Calculated properties

L12 Ni3Mn, +1% uniaxial strain along [001] by MEAM (force field) -> lowest optical phonon frequency at Γ (imaginary shown as negative) 209.1 cm-1
Zn5HgS4Te2 in R3, +1.5% shear strain between [11-20] and [0001] by DFT-PBEsol -> lowest optical phonon frequency at Γ (imaginary shown as negative) 40.43 cm-1
Au2ThCs2Se4 in C2/m by r²SCAN+SOC (remark: doubtful) -> direction-averaged hole mass m_h (harmonic mean) 0.891 mₑ
Ag2KCsO4 in C2, -3% biaxial strain in the (001) plane by DFT-r2SCAN -> strain energy 5.623 meV atom⁻¹, mean in-plane stress (negative in compression) -1.440 GPa